## gaseous TaMeCl3, name: trichloro(methyl)tantalum
ωB97M-V//ωB97X-D3(BJ) results
Ta 5d share of the orbital emptied by vertical ionization: 72 %
Cl 3p share of the orbital emptied by vertical ionization: 17 %
share of the orbital emptied by vertical ionization that lies outside the free atoms' occupied shells: 5 %
root-mean-square radius of the orbital emptied by vertical ionization: 1.6 Å

## gaseous TaF3Cl, name: chlorotrifluorotantalum
ωB97M-V//ωB97X-D3(BJ) results
Ta 5d share of the orbital emptied by vertical ionization: 63 %
Ta 6s share of the orbital emptied by vertical ionization: 16 %
F 2p share of the orbital emptied by vertical ionization: 10 %
Cl 3p share of the orbital emptied by vertical ionization: 6 %
share of the orbital emptied by vertical ionization that lies outside the free atoms' occupied shells: 5 %
root-mean-square radius of the orbital emptied by vertical ionization: 1.5 Å

## gaseous Ta(SH)3, name: tris(sulfanyl)tantalum
ωB97M-V//ωB97X-D3(BJ) results
remark: a ground state's spin is unsure
Ta 5d share of the orbital emptied by vertical ionization: 69 %
Ta 6s share of the orbital emptied by vertical ionization: 18 %
S 3p share of the orbital emptied by vertical ionization: 7 %
H 1s share of the orbital emptied by vertical ionization: 4 %
root-mean-square radius of the orbital emptied by vertical ionization: 1.6 Å

## gaseous TaO(OMe)2, name: dimethoxooxotantalum
ωB97M-V//ωB97X-D3(BJ) results
Ta 5d share of the orbital emptied by vertical ionization: 56 %
Ta 6s share of the orbital emptied by vertical ionization: 36 %
O 2p share of the orbital emptied by vertical ionization: 4 %
share of the orbital emptied by vertical ionization that lies outside the free atoms' occupied shells: 4 %
root-mean-square radius of the orbital emptied by vertical ionization: 1.5 Å

## gaseous Ta(NMe2)3, name: tris(dimethylamido)tantalum
ωB97M-V//ωB97X-D3(BJ) results
Ta 5d share of the orbital emptied by vertical ionization: 64 %
Ta 6s share of the orbital emptied by vertical ionization: 32 %
root-mean-square radius of the orbital emptied by vertical ionization: 1.7 Å